Relaxed structures from a DFT study of Se on Si's site at the 90° Shockley partial in Si (Fd-3m)

They can include metastable forms and reference structures, such as a clean host or a free molecule. Learned potentials proposed many of the starting structures, and made any amorphous part.

The defect in the dipole's cell (SeSi575), relaxed in r2SCAN:
576
Lattice="18.8433 -18.9121 -0.0004 21.0148 18.9121 -0.0003 0 0 15.3992" pbc="T T T"
Si 16.439 -13.01 0.046
Si 23.084 -12.986 0.047
Si 18.659 -12.216 0.042
Si 25.257 -12.146 0.041
Si 11.928 -9.862 0.032
Si 18.631 -9.853 0.001
Si 14.164 -9.058 -0.001
Si 7.474 -6.651 0.049
Si 9.707 -5.789 0.046
Si 35.81 0.368 0.049
Si 30.671 3.437 0.017
Si 30.696 5.833 0.017
Si 32.941 6.646 0.043
Si 26.25 9.063 0.001
Si 28.489 9.864 0.029
Si 15.174 12.163 0.03
Si 21.76 12.209 0.031
Si 17.358 12.969 0.014
Si 23.974 13 0.044
Si 17.292 15.317 0.007
Si 21.008 -16.151 0.099
Si 16.537 -15.374 0.091
Si 9.698 -3.372 0.068
Si 31.861 -2.926 0.07
Si 5.074 -2.745 0.104
Si 35.333 2.71 0.105
Si 8.644 2.899 0.13
Si 4.341 3.572 0.102
Si 23.88 15.359 0.084
Si 19.459 16.137 0.076
Si 38.029 -0.421 0.161
Si 2.49 0.404 0.188
Si 4.746 -0.39 0.258
Si 32.297 -0.69 0.438
Si 9.092 0.621 0.531
Si 11.36 0.63 1.426
Si 15.742 -0.398 1.696
Si 28.93 -0.425 1.732
Si 24.664 0.404 1.725
Si 19.894 -3.551 1.835
Si 13.149 -3.477 1.825
Si 26.475 -3.539 1.842
Si 15.448 -2.745 1.823
Si 22.13 -2.74 1.83
Se 34.491 -0.547 1.835
Si 22.402 -0.389 1.767
Si 18.002 0.392 1.761
Si 18.279 2.742 1.821
Si 24.954 2.752 1.837
Si 11.773 2.912 1.787
Si 20.513 3.549 1.836
Si 27.247 3.495 1.846
Si 13.987 3.598 1.807
Si 14.049 5.938 1.846
Si 15.267 -9.882 1.927
Si 21.949 -9.839 1.922
Si 28.518 -9.792 1.871
Si 17.504 -9.083 1.919
Si 24.147 -9.023 1.914
Si 30.731 -6.776 1.865
Si 17.547 -6.713 1.879
Si 24.176 -6.675 1.879
Si 13.084 -5.859 1.879
Si 19.782 -5.913 1.873
Si 26.385 -5.887 1.863
Si 35.019 -2.91 1.941
Si 28.692 -2.786 1.858
Si 20.625 5.908 1.871
Si 27.322 5.873 1.888
Si 16.257 6.702 1.868
Si 22.857 6.701 1.882
Si 9.683 6.803 1.864
Si 16.282 9.045 1.907
Si 22.896 9.064 1.917
Si 11.899 9.818 1.867
Si 18.478 9.852 1.913
Si 25.127 9.851 1.93
Si 18.449 12.208 1.95
Si 17.692 -16.15 2.017
Si 19.89 -15.353 2.016
Si 19.783 -12.997 1.971
Si 15.269 -12.269 1.962
Si 21.982 -12.195 1.965
Si 10.811 -9.032 1.955
Si 10.827 -6.626 1.958
Si 32.922 -6.006 1.975
Si 6.32 -5.883 1.979
Si 32.841 -3.678 2.034
Si 6.25 -3.511 2.017
Si 8.471 -2.648 2.028
Si 31.714 2.641 1.997
Si 5.437 2.77 2.037
Si 34.063 3.365 2.018
Si 7.565 3.664 2.043
Si 34.046 5.789 1.97
Si 7.505 5.996 1.971
Si 29.58 6.638 1.952
Si 29.602 9.039 1.954
Si 25.109 12.221 1.964
Si 20.649 12.996 1.963
Si 20.553 15.35 2.01
Si 22.745 16.152 2.018
Si 1.423 -0.401 2.108
Si 39.031 0.405 2.105
Si 31.121 0.332 2.178
Si 5.812 0.424 2.207
Si 8.091 -0.31 2.391
Si 12.375 -0.305 3.421
Si 14.667 0.404 3.595
Si 27.813 0.369 3.619
Si 12.027 -2.648 3.741
Si 19.075 -0.404 3.693
Si 25.599 -0.394 3.7
Si 21.328 0.406 3.703
Si 14.993 2.749 3.723
Si 17.215 3.537 3.75
Si 10.772 3.762 3.737
Si 18.627 -9.857 3.847
Si 25.223 -9.822 3.843
Si 14.16 -9.064 3.846
Si 20.843 -9.058 3.84
Si 27.419 -9.045 3.799
Si 14.194 -6.679 3.807
Si 20.875 -6.7 3.803
Si 27.422 -6.725 3.786
Si 29.64 -6.049 3.785
Si 16.448 -5.911 3.798
Si 23.087 -5.894 3.798
Si 29.652 -3.744 3.771
Si 16.549 -3.546 3.754
Si 23.184 -3.54 3.763
Si 18.81 -2.757 3.756
Si 25.4 -2.747 3.754
Si 28.308 2.691 3.807
Si 21.596 2.758 3.759
Si 23.853 3.551 3.767
Si 17.32 5.893 3.788
Si 23.961 5.913 3.804
Si 10.777 6.068 3.777
Si 12.996 6.748 3.775
Si 19.534 6.698 3.799
Si 26.213 6.685 3.819
Si 12.999 9.07 3.794
Si 19.571 9.057 3.834
Si 15.202 9.831 3.839
Si 21.786 9.849 3.847
Si 21.005 -16.154 3.95
Si 16.523 -15.376 3.922
Si 16.437 -13.015 3.886
Si 23.08 -12.992 3.895
Si 18.655 -12.218 3.886
Si 25.252 -12.156 3.889
Si 11.923 -9.869 3.874
Si 7.476 -6.653 3.899
Si 9.708 -5.79 3.895
Si 9.7 -3.373 3.916
Si 35.334 2.689 3.943
Si 30.64 3.418 3.941
Si 30.681 5.819 3.905
Si 32.929 6.636 3.89
Si 26.25 9.063 3.852
Si 28.49 9.862 3.881
Si 15.178 12.164 3.891
Si 21.76 12.208 3.885
Si 17.343 13.018 3.87
Si 23.974 12.999 3.894
Si 17.261 15.385 3.927
Si 23.88 15.358 3.937
Si 19.443 16.167 3.938
Si 31.774 -2.865 3.975
Si 5.075 -2.746 3.955
Si 37.955 -0.397 4.032
Si 2.492 0.402 4.039
Si 8.647 2.9 3.98
Si 4.338 3.568 3.951
Si 4.747 -0.391 4.106
Si 35.725 0.376 4.116
Si 31.189 -0.612 4.367
Si 9.097 0.622 4.38
Si 11.364 0.63 5.276
Si 28.973 -0.637 5.353
Si 15.741 -0.398 5.547
Si 18.002 0.39 5.614
Si 24.585 0.421 5.634
Si 11.774 2.913 5.637
Si 28.518 -9.793 5.721
Si 30.736 -6.782 5.719
Si 17.554 -6.7 5.729
Si 24.151 -6.704 5.727
Si 13.085 -5.86 5.728
Si 19.786 -5.907 5.724
Si 26.355 -5.938 5.709
Si 26.404 -3.606 5.682
Si 13.15 -3.478 5.674
Si 19.891 -3.548 5.689
Si 28.61 -2.923 5.667
Si 15.449 -2.745 5.673
Si 22.124 -2.74 5.687
Si 22.354 -0.386 5.652
Si 18.278 2.74 5.672
Si 24.931 2.763 5.704
Si 20.512 3.548 5.688
Si 27.22 3.52 5.728
Si 13.987 3.599 5.656
Si 14.049 5.939 5.695
Si 20.625 5.907 5.72
Si 16.257 6.701 5.718
Si 22.857 6.701 5.733
Si 9.684 6.803 5.714
Si 11.902 9.814 5.72
Si 13.08 -13.031 5.819
Si 19.777 -13.003 5.817
Si 15.308 -12.223 5.807
Si 21.974 -12.205 5.813
Si 15.288 -9.851 5.775
Si 21.937 -9.852 5.77
Si 17.519 -9.064 5.767
Si 10.812 -9.035 5.803
Si 24.133 -9.045 5.763
Si 10.828 -6.628 5.806
Si 32.914 -5.973 5.809
Si 6.322 -5.884 5.829
Si 34.166 3.508 5.844
Si 27.312 5.89 5.755
Si 7.506 5.996 5.82
Si 29.574 6.646 5.822
Si 16.282 9.044 5.757
Si 29.6 9.045 5.813
Si 22.897 9.063 5.767
Si 18.475 9.859 5.758
Si 25.127 9.851 5.781
Si 18.444 12.217 5.793
Si 25.111 12.221 5.814
Si 20.645 13.003 5.811
Si 17.677 -16.156 5.853
Si 19.877 -15.359 5.861
Si 32.865 -3.64 5.879
Si 6.253 -3.512 5.866
Si 34.992 -2.751 5.863
Si 8.474 -2.648 5.877
Si 39.038 0.405 5.935
Si 31.931 2.678 5.858
Si 5.44 2.77 5.885
Si 7.567 3.664 5.892
Si 20.547 15.358 5.856
Si 22.744 16.154 5.866
Si 1.433 -0.4 5.961
Si 34.601 -0.414 5.997
Si 5.82 0.424 6.051
Si 8.095 -0.31 6.238
Si 32.304 0.341 6.166
Si 12.375 -0.305 7.272
Si 28.017 0.315 7.339
Si 14.668 0.405 7.448
Si 25.727 -0.396 7.49
Si 27.422 -6.728 7.636
Si 29.642 -6.049 7.635
Si 16.45 -5.908 7.649
Si 23.093 -5.89 7.649
Si 29.646 -3.745 7.605
Si 16.548 -3.544 7.607
Si 23.193 -3.533 7.615
Si 18.807 -2.756 7.611
Si 25.413 -2.742 7.599
Si 12.029 -2.648 7.591
Si 19.059 -0.403 7.559
Si 21.303 0.41 7.579
Si 28.379 2.663 7.611
Si 14.991 2.75 7.574
Si 21.588 2.761 7.617
Si 17.214 3.534 7.599
Si 23.844 3.558 7.632
Si 10.77 3.761 7.588
Si 17.321 5.89 7.636
Si 10.776 6.066 7.628
Si 12.995 6.743 7.626
Si 19.533 6.698 7.646
Si 12.999 9.064 7.647
Si 16.449 -12.997 7.739
Si 23.081 -12.991 7.744
Si 18.664 -12.208 7.736
Si 25.253 -12.156 7.739
Si 11.926 -9.855 7.729
Si 18.633 -9.848 7.698
Si 25.222 -9.823 7.693
Si 14.166 -9.055 7.697
Si 20.848 -9.053 7.691
Si 27.419 -9.048 7.65
Si 14.196 -6.674 7.659
Si 20.879 -6.694 7.654
Si 9.709 -5.79 7.745
Si 30.708 5.8 7.745
Si 23.957 5.919 7.661
Si 26.208 6.695 7.68
Si 32.943 6.659 7.741
Si 19.57 9.058 7.677
Si 26.249 9.07 7.708
Si 15.196 9.837 7.682
Si 21.785 9.85 7.694
Si 28.489 9.867 7.736
Si 15.169 12.172 7.725
Si 21.761 12.209 7.728
Si 17.344 13 7.726
Si 23.975 13 7.742
Si 21.009 -16.153 7.791
Si 16.546 -15.357 7.772
Si 7.476 -6.649 7.751
Si 9.702 -3.373 7.766
Si 31.776 -2.877 7.813
Si 5.078 -2.744 7.801
Si 37.942 -0.395 7.848
Si 35.347 2.748 7.779
Si 8.645 2.899 7.83
Si 30.715 3.384 7.763
Si 4.34 3.569 7.798
Si 17.253 15.35 7.769
Si 23.884 15.358 7.779
Si 19.427 16.161 7.781
Si 2.519 0.408 7.877
Si 35.671 0.393 7.892
Si 4.765 -0.388 7.955
Si 31.334 -0.594 8.194
Si 9.094 0.621 8.23
Si 11.36 0.63 9.126
Si 29.078 -0.605 9.174
Si 15.736 -0.398 9.403
Si 24.675 0.405 9.442
Si 26.437 -3.58 9.526
Si 13.149 -3.476 9.527
Si 19.898 -3.544 9.54
Si 28.654 -2.889 9.508
Si 15.448 -2.744 9.526
Si 22.133 -2.736 9.537
Si 22.411 -0.386 9.483
Si 17.995 0.393 9.476
Si 18.273 2.742 9.525
Si 24.964 2.753 9.539
Si 11.772 2.913 9.488
Si 27.265 3.489 9.546
Si 13.985 3.599 9.508
Si 20.506 3.551 9.541
Si 14.047 5.939 9.549
Si 15.292 -9.842 9.627
Si 21.946 -9.843 9.621
Si 28.518 -9.794 9.573
Si 17.524 -9.058 9.618
Si 24.142 -9.035 9.614
Si 30.738 -6.782 9.57
Si 17.558 -6.695 9.58
Si 24.165 -6.691 9.577
Si 13.085 -5.858 9.58
Si 19.791 -5.903 9.576
Si 26.371 -5.919 9.558
Si 20.621 5.91 9.57
Si 27.331 5.87 9.59
Si 16.256 6.698 9.564
Si 22.852 6.705 9.586
Si 9.683 6.802 9.565
Si 16.283 9.04 9.597
Si 22.895 9.067 9.617
Si 11.901 9.814 9.572
Si 18.479 9.846 9.607
Si 25.124 9.858 9.633
Si 18.452 12.198 9.637
Si 17.698 -16.144 9.702
Si 19.894 -15.349 9.708
Si 13.089 -13.019 9.671
Si 19.786 -12.994 9.666
Si 15.316 -12.212 9.659
Si 21.983 -12.198 9.663
Si 10.814 -9.029 9.656
Si 10.828 -6.623 9.659
Si 32.919 -5.979 9.656
Si 6.321 -5.878 9.678
Si 32.864 -3.646 9.721
Si 6.253 -3.508 9.714
Si 34.996 -2.761 9.698
Si 8.474 -2.648 9.727
Si 39.057 0.411 9.746
Si 31.959 2.656 9.715
Si 5.437 2.77 9.736
Si 34.18 3.522 9.696
Si 7.565 3.664 9.743
Si 7.504 5.995 9.671
Si 29.59 6.635 9.658
Si 29.606 9.039 9.657
Si 25.109 12.225 9.664
Si 20.648 12.999 9.655
Si 20.554 15.353 9.69
Si 22.748 16.152 9.708
Si 1.441 -0.399 9.778
Si 34.636 -0.414 9.842
Si 5.822 0.425 9.905
Si 8.097 -0.309 10.092
Si 32.358 0.316 10.056
Si 12.369 -0.304 11.124
Si 28.08 0.32 11.192
Si 25.777 -0.391 11.337
Si 14.66 0.405 11.299
Si 25.433 -2.733 11.446
Si 12.025 -2.648 11.443
Si 19.086 -0.402 11.402
Si 21.346 0.406 11.416
Si 14.989 2.749 11.425
Si 10.771 3.762 11.439
Si 18.64 -9.841 11.548
Si 25.225 -9.82 11.544
Si 14.169 -9.052 11.549
Si 20.854 -9.047 11.542
Si 27.422 -9.041 11.501
Si 14.198 -6.671 11.51
Si 20.888 -6.689 11.505
Si 27.428 -6.72 11.487
Si 29.647 -6.038 11.485
Si 16.453 -5.905 11.5
Si 23.103 -5.882 11.499
Si 29.659 -3.732 11.458
Si 16.553 -3.542 11.458
Si 23.209 -3.526 11.462
Si 18.815 -2.753 11.462
Si 28.396 2.668 11.461
Si 21.599 2.76 11.459
Si 17.21 3.539 11.452
Si 23.858 3.549 11.465
Si 17.317 5.895 11.488
Si 23.962 5.913 11.503
Si 10.775 6.067 11.479
Si 12.992 6.749 11.48
Si 19.532 6.696 11.498
Si 26.214 6.686 11.513
Si 12.996 9.072 11.503
Si 19.572 9.051 11.528
Si 26.25 9.065 11.55
Si 15.202 9.822 11.526
Si 21.785 9.85 11.545
Si 21.004 -16.151 11.645
Si 16.565 -15.345 11.624
Si 16.46 -12.987 11.589
Si 23.08 -12.99 11.596
Si 18.674 -12.201 11.586
Si 25.253 -12.154 11.59
Si 11.93 -9.853 11.58
Si 7.475 -6.647 11.597
Si 9.708 -5.789 11.596
Si 9.699 -3.373 11.618
Si 35.372 2.762 11.623
Si 30.731 3.387 11.606
Si 30.715 5.803 11.591
Si 32.951 6.659 11.595
Si 28.488 9.87 11.576
Si 15.184 12.149 11.56
Si 21.761 12.209 11.577
Si 17.356 12.984 11.564
Si 23.974 13.002 11.592
Si 17.272 15.333 11.592
Si 23.883 15.361 11.629
Si 19.444 16.152 11.618
Si 31.797 -2.889 11.667
Si 5.077 -2.744 11.651
Si 38.024 -0.398 11.674
Si 2.493 0.405 11.721
Si 35.805 0.421 11.657
Si 8.645 2.9 11.681
Si 4.337 3.57 11.65
Si 4.749 -0.388 11.8
Si 31.372 -0.609 12.073
Si 9.094 0.622 12.083
Si 11.359 0.63 12.979
Si 29.126 -0.591 13.056
Si 15.74 -0.398 13.246
Si 22.437 -0.385 13.335
Si 18.001 0.393 13.313
Si 24.713 0.403 13.296
Si 11.773 2.912 13.338
Si 28.519 -9.787 13.424
Si 30.734 -6.756 13.431
Si 17.562 -6.694 13.43
Si 24.171 -6.686 13.429
Si 13.085 -5.858 13.43
Si 19.795 -5.901 13.425
Si 26.378 -5.91 13.41
Si 26.446 -3.571 13.379
Si 13.148 -3.477 13.376
Si 19.907 -3.541 13.39
Si 28.658 -2.865 13.356
Si 15.447 -2.744 13.374
Si 22.147 -2.733 13.386
Si 18.278 2.743 13.371
Si 24.962 2.755 13.383
Si 20.513 3.549 13.386
Si 27.251 3.5 13.379
Si 13.986 3.599 13.357
Si 14.048 5.937 13.397
Si 20.625 5.908 13.42
Si 27.325 5.877 13.432
Si 16.254 6.702 13.418
Si 22.857 6.701 13.431
Si 9.683 6.807 13.416
Si 11.897 9.833 13.428
Si 13.1 -13.021 13.524
Si 19.782 -12.996 13.521
Si 15.322 -12.211 13.511
Si 21.98 -12.197 13.516
Si 15.295 -9.841 13.478
Si 21.946 -9.842 13.473
Si 17.526 -9.057 13.469
Si 10.813 -9.031 13.507
Si 24.143 -9.031 13.465
Si 10.828 -6.625 13.509
Si 32.938 -6.017 13.49
Si 6.32 -5.882 13.528
Si 32.908 -3.7 13.541
Si 35.024 -2.778 13.509
Si 34.762 -0.418 13.549
Si 7.506 5.998 13.522
Si 29.579 6.653 13.49
Si 16.281 9.045 13.453
Si 29.601 9.05 13.498
Si 22.896 9.064 13.466
Si 18.481 9.841 13.457
Si 25.127 9.852 13.479
Si 18.455 12.19 13.483
Si 25.109 12.222 13.512
Si 20.65 12.994 13.506
Si 20.559 15.349 13.537
Si 17.689 -16.147 13.564
Si 19.888 -15.351 13.566
Si 6.249 -3.51 13.566
Si 8.47 -2.648 13.578
Si 1.438 -0.398 13.644
Si 39.051 0.41 13.617
Si 31.972 2.685 13.563
Si 5.437 2.771 13.586
Si 34.195 3.517 13.551
Si 7.565 3.666 13.593
Si 22.75 16.152 13.56
Si 5.808 0.424 13.754
Si 32.557 0.376 13.784
Si 8.088 -0.31 13.939
Si 12.374 -0.305 14.972
Si 28.135 0.339 15.075
Si 14.666 0.405 15.146
Si 19.077 -0.403 15.243
Si 25.813 -0.392 15.202
Si 21.331 0.407 15.249
Si 27.445 -6.695 15.341
Si 29.656 -5.967 15.347
Si 16.45 -5.909 15.349
Si 23.103 -5.882 15.349
Si 29.666 -3.635 15.325
Si 16.55 -3.545 15.305
Si 23.216 -3.524 15.315
Si 18.811 -2.755 15.306
Si 25.446 -2.73 15.303
Si 12.026 -2.647 15.292
Si 14.993 2.75 15.273
Si 28.367 2.694 15.298
Si 21.599 2.759 15.307
Si 17.214 3.538 15.299
Si 23.858 3.549 15.313
Si 10.77 3.761 15.288
Si 17.32 5.895 15.338
Si 10.776 6.066 15.327
Si 12.994 6.745 15.325
Si 19.534 6.698 15.349
Si 12.999 9.066 15.345
Si 25.233 -9.809 15.394
Si 20.848 -9.052 15.393
Si 27.43 -9.022 15.352
Si 14.196 -6.675 15.359
Si 20.886 -6.692 15.355
Si 23.962 5.912 15.352
Si 26.214 6.683 15.364
Si 19.571 9.056 15.383
Si 15.2 9.83 15.386
Si 21.786 9.85 15.395
